Pa<sub>4</sub>Re<sub>7</sub>Ge<sub>6</sub> (Im-3m); r²SCAN; atomic volume: 17.5 Å3/atom
HfNiSb (F-43m), interstitial He; r²SCAN (remark: in a cell of 12 atoms); binding energy (BE) of one additional He atom: -1.67 eV; relaxation volume of one He interstitial: 4.4 Å3